First-principles data

Crystal; Space group; System; Functional; Remark; Result; experiment
Y4SbBi3; P2/c, no. 13; neutral missing Bi atom (site 1 of 3), 32-atom cell; HSE06; doubtful: the average over energy may be far from the value at the Fermi level itself, and can even change the other way; mean density of states in a window of roughly ±0.4 eV centred on E_F 0.174 states/eV per atom; -
KBS2; R-3c; (11-20) surface, 7.8 Å film; PET-OMat-S+D3(BJ) (machine-learned potential); -; surface formation energy 0.35 J/m²; -
AgNCO; Cmcm, no. 63; Ti incorporated on the Ag sublattice, 8.33% Ti; rVV10; doubtful: the moment doesn't fit the electron count, so bands are partly filled on this k-mesh; "total magnetization of the cell 1.444 μB; largest single-site spin moment (m_max) 0.970 μB"; -
Sc2PBi; R-3m, no. 166; neutral missing P atom, 28-atom cell, from the pure elements; r²SCAN+D3(BJ)-ATM; -; defect formation energy 4.29 eV; -
ZrPd4Zn5; P4/mmm; (110) surface, 8.7 Å film; HSE12s; -; calculated band gap 0.00 eV; -
CdSiP2 chalcopyrite; -; -; HSE06; doubtful: it includes the strain energy of another functional's geometry; formation energy per atom -0.28 eV per atom; formation enthalpy -108.8 kJ/mol
LiBa2AlS4; P21/m; P substituting for S (site 1 of 3), 1 in 16; PBEsol; -; "total magnetization of the cell 1 μB; largest single-site spin moment (m_max) 0.397 μB"; -
BaI4; P-1; (010) surface, 15.7 Å film; LDA; doubtful: it includes the strain energy of another functional's geometry; surface formation energy 0.25 J/m²; -
HgGeSe; P21/m; (010) surface, 9.9 Å film; HSE06; -; calculated minimum direct band gap 0.992 eV; -
strontium technetium oxide SrTcO3; C2/m, no. 12; -; BLYP; doubtful: it includes the strain energy of another functional's geometry; formation energy per atom -2.30 eV per atom; -
HgIn2PbICl3; Cm, no. 8; -; optPBE-vdW; doubtful: it includes the strain energy of another functional's geometry; excess enthalpy over a mechanical mixture of C2/m HgIn2PbCl4 and C2/m HgIn2PbI4 4.649 meV atom⁻¹; -
intermetallic TiNbZn4; F-43m, no. 216; neutral Ti on the Zn site, 24-atom cell, from the pure elements; GAM; doubtful: it includes the strain energy of another functional's geometry; defect formation energy 0.77 eV; -
RuPt4Pd; P4/mmm; -; r2SCAN; -; mean atomic volume 14.9 Å3/atom; -
intermetallic MnIr3(11-20); P-6m2, no. 187; 6.7 Å film; PBEsol; doubtful; net magnetic moment μ 0.43 μB/atom; -
Zr5Ru; P4/mmm; -; HSEsol; -; mean density of states in a window of roughly ±0.4 eV centred on E_F 0.861 states/eV per atom; -
intermetallic Zr2PdAl3; P63/mmc, no. 194; Li incorporated on the Pd sublattice, 1 in 6; mBEEF; doubtful: it includes the strain energy of another functional's geometry; substitutional energy 2.19 eV; -
h-YInO3; -; W incorporated on the Y sublattice (site 2 of 2), 1 in 6; r2SCAN; doubtful; substitutional energy 7.48 eV; -
manganese niobium oxide MnNbO4; I-4m2, no. 119; -; PET-OMat-S (machine-learned potential); doubtful: it relaxed to a cell whose proportions differ from the given one's by over 8%; mean atomic volume 13.0 Å3/atom; -
zirconium iron antimonide Zr5FeSb3; P63/mcm, no. 193; Pb incorporated on the Sb sublattice, 1 in 12; PBEsol+DMFT; -; maximum short-time (τ = 0) d-shell moment 1.962 μB; -
orthorhombic Ti3Sn(110); -; 15.0 Å film; LDA; -; work function 4.40 eV; -
TlSe-type In0.5Ga0.5Se(100); -; 4.0 Å film; r2SCAN; -; E_vac − E_VBM 5.56 eV; -
Pd8TaIn7; I4mm; close pair; r2SCAN; -; mean density of states in a window of roughly ±0.4 eV centred on E_F 0.411 states/eV per atom; -
barium hafnium phosphide BaHfP2; R-3m, no. 166; (11-20) surface, 7.8 Å film; r2SCAN; -; "mean nearest-neighbour distance 2.685 Å; slab thickness between the outermost nuclei 6.561 Å; minimum interatomic distance 2.474 Å"; -
thallium manganese vanadium chloride TlMnVCl6; P312, no. 149; -; PBEsol; -; mean atomic volume 26.6 Å3/atom; -